Simulation summary

Calculations on Hf$_2$Cu$_2$O$_5$ [C2/c] with r²SCAN yield a density of 7.78 g cm⁻³, a decomposition energy ΔE$_d$ (compound minus competing phases) of 67 meV atom⁻¹ and a cohesive energy of the solid of 6.50 eV/atom.

Calculations on HfPtTeSe$_6$ [P1] with r2SCAN+rVV10 yield a density of 6.85 g cm⁻³, a decomposition energy ΔE$_d$ (compound minus competing phases) of 27 meV atom⁻¹, a cohesive energy of the solid of 4.15 eV/atom and a DOS at E$_F$ of 0.07 per eV per atom.

Calculations on NiZnLa$_2$S$_6$ [P2$_1$/c] with r2SCAN+rVV10 yield a density of 4.85 g cm⁻³, a decomposition energy ΔE$_d$ (compound minus competing phases) of 103 meV atom⁻¹ and a cohesive energy of the solid of 4.86 eV/atom.

With r²SCAN, we obtain for Ga$_3$C [P$\bar{1}$] a density of 5.16 g cm⁻³, a decomposition energy ΔE$_d$ (compound minus competing phases) of 54 meV atom⁻¹, a cohesive energy of the solid of 3.98 eV/atom and a DOS at E$_F$ of 0.21 per eV per atom.

Calculations on TiSr$_2$SiO$_6$ [P2$_1$2$_1$2$_1$] with r²SCAN yield a density of 4.27 g cm⁻³, a decomposition energy ΔE$_d$ (compound minus competing phases) of 47 meV atom⁻¹ and a cohesive energy of the solid of 6.31 eV/atom.

With r²SCAN, we obtain for CsCl-type CoTi (no spin) a density of 6.90 g cm⁻³, a cohesive energy of the solid of 4.95 eV/atom and a DOS at E$_F$ of 1.413 per eV per atom.

With r2SCAN+rVV10, we obtain for HfMn$_2$Se$_4$ [P2$_1$/m] a density of 6.53 g cm⁻³, a decomposition energy ΔE$_d$ (compound minus competing phases) of 5 meV atom⁻¹ and a cohesive energy of the solid of 4.68 eV/atom.

Calculations on Al2MoO5 [P-1] with r²SCAN yield a density of 4.63 g cm⁻³, a decomposition energy ΔE$_d$ (compound minus competing phases) of 87 meV atom⁻¹ and a cohesive energy of the solid of 6.15 eV/atom.

Calculations on Bi2NiO5 [P-1] with r2SCAN+U+rVV10 yield a density of 8.33 g cm⁻³ and a decomposition energy ΔE$_d$ (compound minus competing phases) of 48 meV atom⁻¹.

Calculations on HfCu$_4$O$_4$ [Pcca] with r2SCAN+rVV10 yield a density of 7.29 g cm⁻³, a decomposition energy ΔE$_d$ (compound minus competing phases) of 99 meV atom⁻¹ and a cohesive energy of the solid of 5.39 eV/atom.

With r2SCAN+rVV10, we obtain for InPt$_3$As$_5$ [Iba2] a density of 10.74 g cm⁻³, a decomposition energy ΔE$_d$ (compound minus competing phases) of 49 meV atom⁻¹, a cohesive energy of the solid of 4.58 eV/atom and a DOS at E$_F$ of 0.12 per eV per atom.

Calculations on TbInZrS5 [P4/nmm] with r2SCAN+rVV10 yield a density of 3.91 g cm⁻³, a decomposition energy ΔE$_d$ (compound minus competing phases) of 247 meV atom⁻¹ and a DOS at E$_F$ of 0.02 per eV per atom.

With r2SCAN+rVV10, we obtain for BiAg$_5$SeS$_3$ [P4/mbm] a density of 7.19 g cm⁻³, a decomposition energy ΔE$_d$ (compound minus competing phases) of 74 meV atom⁻¹, a cohesive energy of the solid of 3.16 eV/atom and a DOS at E$_F$ of 0.01 per eV per atom.

Calculations on Bi$_5$Sn$_3$Tb [P3m1] (no spin) with r2SCAN+rVV10 yield a density of 8.29 g cm⁻³ and a DOS at E$_F$ of 0.164 per eV per atom.

With r2SCAN+U, we obtain for MoSbO4 [P-421m] a density of 6.51 g cm⁻³ and a decomposition energy ΔE$_d$ (compound minus competing phases) of -5 meV atom⁻¹.

Calculations on La$_5$Si$_3$O [I4/mcm] with r²SCAN yield a density of 5.62 g cm⁻³, a decomposition energy ΔE$_d$ (compound minus competing phases) of 18 meV atom⁻¹, a cohesive energy of the solid of 5.32 eV/atom and a DOS at E$_F$ of 0.68 per eV per atom.

With r²SCAN, we obtain for AlWCa$_2$ [P6$_3$/m] a density of 4.93 g cm⁻³, a decomposition energy ΔE$_d$ (compound minus competing phases) of 348 meV atom⁻¹, a cohesive energy of the solid of 3.74 eV/atom and a DOS at E$_F$ of 0.60 per eV per atom.

With r²SCAN, we obtain for PtTi2O6 [P21/c] a density of 6.84 g cm⁻³, a decomposition energy ΔE$_d$ (compound minus competing phases) of 7 meV atom⁻¹ and a cohesive energy of the solid of 5.98 eV/atom.

With r²SCAN, we obtain for Ba2La2NbAs5 [P21/m] a density of 5.44 g cm⁻³, a decomposition energy ΔE$_d$ (compound minus competing phases) of 40 meV atom⁻¹ and a cohesive energy of the solid of 4.65 eV/atom.

With r²SCAN, we obtain for Al$_3$Er$_2$N$_5$ [Cmc2$_1$] a density of 6.60 g cm⁻³ and a decomposition energy ΔE$_d$ (compound minus competing phases) of 162 meV atom⁻¹.

With r2SCAN+rVV10, we obtain for FeY$_4$As$_4$O [Cm] a density of 5.68 g cm⁻³, a decomposition energy ΔE$_d$ (compound minus competing phases) of 49 meV atom⁻¹, a cohesive energy of the solid of 5.58 eV/atom and a DOS at E$_F$ of 0.13 per eV per atom.

Calculations on Fe$_4$AgF$_{14}$ [P2$_1$/c] with r2SCAN+U yield a density of 4.23 g cm⁻³ and a decomposition energy ΔE$_d$ (compound minus competing phases) of 49 meV atom⁻¹.

With r2SCAN+rVV10, we obtain for CuAl2SbO6 [P-1] a density of 5.58 g cm⁻³, a decomposition energy ΔE$_d$ (compound minus competing phases) of 56 meV atom⁻¹ and a cohesive energy of the solid of 5.46 eV/atom.

Calculations on BiTeF [P3m1] with r²SCAN yield a density of 7.59 g cm⁻³, a decomposition energy ΔE$_d$ (compound minus competing phases) of 94 meV atom⁻¹ and a cohesive energy of the solid of 3.01 eV/atom.